Computed values

| crystal | symmetry | method | result |
|---|---|---|---|
| Ti3MoRh | Cmcm | r2SCAN meta-GGA | shear modulus G 74.6 GPa; E-modulus 190 GPa; Poisson's ratio (μ) 0.27; calculated density 7.34 g/cm^3; bulk modulus −V(∂P/∂V) 138 GPa; universal elastic anisotropy index 0.46 |
| RbCeNbO5 | C2/c, #15 | r2SCAN meta-GGA | average volume per atom 18.4 Å^3/atom |